First-principles data

With DFT (r2SCAN), we obtain for zinc-blende indium(III) antimonide (+2% [110] uniaxial strain, lateral dimensions fixed) a strain energy per atom of 3.161 meV per atom and a σ (uniaxial, tension positive) of 1.447 GPa.
With r²SCAN+D3(BJ), we obtain for Ca2Sb2O7 [C2/m] (remark: doubtful) a harmonic mean of the directional hole effective masses of 2.388 m_0.
With DFT (r2SCAN), we obtain for Zn2Au2Sr [I4/mmm] an enthalpy of formation of -0.56 eV per atom.
With rev-vdW-DF2, we obtain for GaInSc4N6 [P2/m] (remark: doubtful: it includes the strain energy of another functional's geometry) an enthalpy of formation of -1.43 eV per atom.